At the vdW-DF-cx level, the (100) surface of BaRhIrSn2 in P4/nmm (6.9 Å film) shows a work function φ of 3.25 eV.